Simulation summary

formula & case & method & remark & result \\
\hline
bare Ru(0001) & reaction Rh(acac)3 → C15H20O6Rh* + H* (by C-H scission; Rh(acac)3 = tris(acetylacetonato)rhodium) at a full inhibitor layer of aniline (bound by aniline → C6H6N* + ½ H2; 1.9 per nm²), 1.57 nm² cell & optB88-vdW//r2SCAN+rVV10 & not checked against measurements & energy of the transition state with respect to the separated reactants -0.19 eV; energy barrier with respect to the adsorbed state 0.98 eV; change in transition-state energy on inhibition, inhibited minus uninhibited, most favourable site on each surface 2.31 eV; reaction energy to the adsorbed products, relative to the separated reactants -0.92 eV \\
bare TiN(100) & reaction Co(CO)3(NO) → Co(CO)3* + NO*, 1.16 nm² cell, gas at 10 Pa & transition-state theory on rev-vdW-DF2//r2SCAN+rVV10 & this method missed its lab check on sticking probabilities; its electronic state is in doubt; the adsorbed molecule has a nearly broken bond; the saddle may be that of another motion; with estimated vibrations & log10(k/s⁻¹) from the adsorbed state at 250 °C 2.8 \\
a-HfO$_2$ with a surface OH coverage of 6.7 per nm² & reaction Hf(NO3)4 → Hf(NO3)3* + NO3* at a full inhibitor layer of acetic acid (bound by AcOH + OH* → C2H3O2* + H2O; 6.7 per nm²), 1.19 nm² cell, gas at 10 Pa & transition-state theory on optB88-vdW//r2SCAN+rVV10 & not checked against measurements; a higher saddle may lie on the way; a surface atom is drawn up, over an unknown barrier; no saddle was found; one patch of a glass that a learned potential made; the product can fall back, so it assumes a further step that takes 1 s; the products lie above the transition state; with estimated vibrations & log10 of the net turnover frequency in s⁻¹ at 150 °C, neglecting competing reactions -25.3; log10 of the net turnover frequency in s⁻¹ at 250 °C, neglecting competing reactions -20.6; log10 of the net turnover frequency in s⁻¹ at 350 °C, neglecting competing reactions -19.4 \\
bare Cu(111) surface & reaction Ru(acac)3 → C15H20O6Ru* + H* (by C-H scission; Ru(acac)3 = tris(acetylacetonato)ruthenium), 1.48 nm² cell & RPBE//r2SCAN+rVV10 & r2SCAN+rVV10 missed its lab check on barriers; a lower, reacted state exists & energy barrier with respect to the adsorbed state 0.97 eV \\
a-SiO$_2$ with a surface OH coverage of 4.1 per nm² & bis(ethylcyclopentadienyl)ruthenium adsorbed on a full inhibitor layer of phenol (bound by phenol + OH* → C6H5O* + H2O; 4.1 per nm²), less one molecule per cell,, 1.45 nm² cell, gas at 10 Pa & transition-state theory on ωB97M-V//r2SCAN+rVV10 & not checked against measurements; one patch of a glass that a learned potential made; the slab has a lower form; with estimated vibrations & log10 of the fractional coverage of physisorbed or chemisorbed intact molecules in equilibrium with the gas at 250 °C, not counting reactions -4.8 \\
clean (010) surface of orthorhombic NiSi (Pnma, b < a and b < c) & reaction MoO2Cl2 → MoO2Cl* + Cl* at a full inhibitor layer of butanethiol (bound by BuSH → C4H9S* + H*; 4.4 per nm²), less one molecule per cell,, 1.13 nm² cell & rev-vdW-DF2//r2SCAN+rVV10 & not checked against measurements; the reference layer relaxed to a lower form; the slab has a lower form & reaction energy to the adsorbed products, relative to the separated reactants -2.26 eV \\
bare Mo(110) surface & reaction Mo(CO)6 → Mo(CO)5* + CO* at a full inhibitor layer of N,N-dimethylaniline (bound by PhNMe2 → C8H10N* + ½ H2; 2.0 per nm²), 1.54 nm² cell & r2SCAN+rVV10 & not checked against measurements; other bonds change too & reaction energy to the adsorbed products, relative to the separated reactants -2.28 eV \\
bare W(110) surface & reaction [C5H8N]* + Hf(NMe2)4 → NMe2* + [C5H8N]Hf(NMe2)3* (Hf(NMe2)4 = tetrakis(dimethylamido)hafnium) at a full inhibitor layer of pentanenitrile (bound by BuCN → C5H8N* + ½ H2; 2.7 per nm²), 1.48 nm² cell, gas at 10 Pa & transition-state theory on optB88-vdW//r2SCAN+rVV10 & not checked against measurements; the top may be a constrained point on the way into the layer; with estimated vibrations & log10(k/s⁻¹) from the adsorbed state at 250 °C -6.6 \\
wurtzite CoO(0001) with 5.7 bridging OH per nm² (a model of cobalt's native oxide), carrying the product of Mo(CO)6 → Mo(CO)5* + CO & H2 adsorbed, 1.40 nm² cell, gas at 10 Pa & transition-state theory on r2SCAN+rVV10 & not checked against measurements & log10 of the fractional coverage of physisorbed or chemisorbed intact molecules in equilibrium with the gas at 250 °C, not counting reactions -7.6 \\
a-Si$_3$N$_4$ with an areal density of 4.3 per nm² for NH$_2$ and 4.3 per nm² for NH & reaction N-H* + Hf(NMe2)4 → N-Hf(NMe2)3* + HNMe2 (Hf(NMe2)4 = tetrakis(dimethylamido)hafnium) at a full inhibitor layer of benzoic acid (bound by PhCOOH + NH2* → C7H5O2* + NH3; 4.3 per nm²), 1.16 nm² cell, gas at 10 Pa & transition-state theory on optB88-vdW//r2SCAN+rVV10 & not checked against measurements; from a constrained structure, not a true saddle; its edge-sharing tetrahedra may be unusually reactive; one patch of a glass that a learned potential made; the final products' energy is unknown; the slab has a lower form; with estimated vibrations & log10 of the net turnover frequency in s⁻¹ at 150 °C, neglecting competing reactions -95.0; log10 of the net turnover frequency in s⁻¹ at 250 °C, neglecting competing reactions -78.1; log10 of the net turnover frequency in s⁻¹ at 350 °C, neglecting competing reactions -66.6 \\